1. AlIn3As2Te3 (Cm): r2SCAN with spin-orbit coupling r2SCAN Rashba coefficient αR at the valence band maximum 0.91 eV Å, r2SCAN VBM valley splitting 0.000 meV
2. HgCu2F8 (I422): r2SCAN with spin-orbit coupling r2SCAN Rashba coefficient αR at the valence band maximum 0.60 eV Å, r2SCAN VBM valley splitting 0.000 meV
3. In2Cd3Te6 (Cm): r2SCAN with spin-orbit coupling r2SCAN Rashba coefficient αR at the valence band maximum 0.09 eV Å, r2SCAN VBM valley splitting 0.000 meV
4. Pb2NaSbS4 (Fmm2): r2SCAN with spin-orbit coupling r2SCAN Rashba coefficient αR at the valence band maximum 1.43 eV Å, r2SCAN VBM valley splitting 0.000 meV
5. AlIn2AsTe3 (Pm): r2SCAN with spin-orbit coupling r2SCAN Rashba coefficient αR at the valence band maximum 0.77 eV Å, r2SCAN VBM valley splitting 0.000 meV